Simulation summary

Crystal & Space group & Functional & Result & measured \\
\hline
ordered Mg$_{0.5}$Zn$_{0.5}$O & Pna2$_1$ & r²SCAN & heat of formation -2.25 eV per atom & - \\
PbB$_4$O$_7$ & Pmn2$_1$ & r²SCAN & vibrational Helmholtz energy A$_{vib}$ at 50 K 117 meV/atom; vibrational Helmholtz energy A$_{vib}$ at 100 K 116 meV/atom; vibrational Helmholtz energy A$_{vib}$ at 200 K 111 meV/atom; vibrational Helmholtz energy A$_{vib}$ at 298 K 102 meV/atom; vibrational Helmholtz energy A$_{vib}$ at 600 K 48 meV/atom; vibrational Helmholtz energy A$_{vib}$ at 1000 K -72 meV/atom & - \\
Zr$_3$PtCu$_2$Al$_3$ & P$\bar{6}$2m & r²SCAN & electron-phonon coupling parameter λ$_{ep}$ 0.26; relative contribution of the three lowest phonon branches to λ 13 %; superconducting critical temperature T$_c$ 0.00 K; T$_c$^aniso 0.00 K; Sommerfeld constant γ including the electron-phonon factor (1 + λ) 11 mJ/(K² mol of formula units); DOS at E$_F$ summed over both spin channels 0.42 per eV per atom & - \\
Hf$_3$C$_2$N & P$\bar{3}$m1 & r²SCAN & ħω_max 87 meV & - \\
Hf(SO$_4$)$_2$ & Pnma & r²SCAN & static dielectric constant 10.0 & - \\
LaMg$_2$Ni$_9$ & R$\bar{3}$m & r²SCAN & percentage change in lattice constant a for a volume change of 1% 0.35; percent c-axis strain at 1% volumetric strain 0.30 & - \\
BaWO$_4$ & I4$_1$/amd & r²SCAN & square root of the per-axis mean-square displacement (MSD) of Ba at 0 K 0.038 angstrom; square root of the per-axis mean-square displacement (MSD) of W at 0 K 0.035 angstrom; square root of the per-axis mean-square displacement (MSD) of O at 0 K 0.070 angstrom & - \\
Li3NbO4 & P2/c & r²SCAN & static dielectric constant 20.8 & Li3NbO4 (I-43m): static permittivity = 15.8 (ceramic, at microwave frequency, sintered at 930 C for 2 h) \\